First-principles data

At the DFT-PBEsol level, the (100) In$_{3}$GaAlSb$_{5}$ surface [Imm2] (4.5-Å-thick slab) shows an E$_{surf}$ of 0.42 J/m2. At the DFT-PBEsol level, the (001) neptunium arsenide surface [Fm-3m] (8.6-Å-thick slab) shows an E$_{surf}$ of 1.07 J/m2. According to DFT-r2SCAN, the (101) Ca$_{4}$Mg surface [I4/m] (11.1-Å-thick slab) has an E$_{surf}$ of 0.65 J/m2. At the DFT-HSE06 level, the (100) Sc$_{4}$SiTe$_{3}$ surface [I4/mmm] (5.7-Å-thick slab) (remark: doubtful: it includes the strain energy of another functional's geometry) shows an E$_{surf}$ of 0.43 J/m2. At the DFT-PBEsol level, the (11-20) Ta$_{3}$TiC$_{4}$ surface [R-3m] (7.8-Å-thick slab) shows an E$_{surf}$ of 3.73 J/m2. At the DFT-HSE06 level, the (100) YbGa$_{2}$Al$_{2}$ surface [I4/mmm] (4.1-Å-thick slab) (remark: doubtful: it includes the strain energy of another functional's geometry) shows an E$_{surf}$ of 0.97 J/m2. According to DFT-r2SCAN, the (100) surface of Ta3Pd [Cmmm] (3.4 Å film) has an E$_{surf}$ of 2.71 J/m2. At the DFT-r2SCAN level, the (111) Hf$_{6}$Al$_{2}$N surface [Fm-3m] (15.0-Å-thick slab) shows an E$_{surf}$ of 1.98 J/m2. According to DFT-r2SCAN, the (10-11) CoPt$_{4}$ surface [R-3m] (7.1-Å-thick slab) has an E$_{surf}$ of 2.01 J/m2. According to DFT-r2SCAN, the (100) surface of MoIr4Cu3Al4 [C2] (8.1 Å film) has an E$_{surf}$ of 2.23 J/m2. According to DFT-r2SCAN, the (100) surface of In3Ga2As3Sb2 [Imm2] (6.5 Å film) has an E$_{surf}$ of 0.54 J/m2. According to BLYP+D3(BJ), the (010) CsLiCdO$_{2}$ surface [P-1] (11.2-Å-thick slab) (remark: doubtful: it includes the strain energy of another functional's geometry) has an E$_{surf}$ of 0.91 J/m2. According to SevenNet-0 (machine-learned potential), the (100) surface of Ta7Mo [I4/mmm] (9.2 Å film) has an E$_{surf}$ of 2.36 J/m2. According to PET-OMat-S (machine-learned potential), the (010) surface of InAl3P4 [Cm] (7.9 Å film) has an E$_{surf}$ of 0.70 J/m2. According to DFT-PBEsol, the (010) LiNd$_{2}$O$_{3}$H surface [Immm] (5.5-Å-thick slab) has an E$_{surf}$ of 1.17 J/m2. At the WC level, the (001) Mn$_{2}$Pd$_{3}$Au$_{6}$ surface [C2/m] (9.8-Å-thick slab) (remark: doubtful: it includes the strain energy of another functional's geometry) shows an E$_{surf}$ of 1.83 J/m2.